Calculated properties

1. bare Ru(0001), reaction TiCl2* → TiCl* + Cl* (further dissociation; following TiCl4 → TiCl3* + Cl* and then TiCl3* → TiCl2* + Cl*; the grafted Ti is bonded to four Ru of the surface), 1.01 nm² cell: rev-vdW-DF2//r2SCAN+rVV10 (remark: not checked against measurements) net energy change on reaction, ΔE 0.67 eV, reaction energy to the product, at the best site found 0.59 eV
2. reaction Mo(EtCp)* + O* → Mo(cyclo[C(CHCH3)CHCHCHCH])* + OH* on Mo(110): r2SCAN+rVV10//rev-vdW-DF2 (remark: this method puts whole depositions too far uphill) ΔE of reaction with adsorbates at infinite separation 0.41 eV